DFT results

- C₂H₆Br₅SeTa [Cmc2₁], 4 GPa: vdW-DF-cx volume 16.0 Å³/atom
- Zr3TiV2Ge4 [Amm2]: r²SCAN+rVV10 volume 17.0 Å³/atom
- MgCu₄P₂ [R-3m]: SevenNet-0 (machine-learned potential) volume 13.8 Å³/atom
- LuPdAl [Pnma], +3% uniaxial strain parallel to [001]: PBEsol volume 18.7 Å³/atom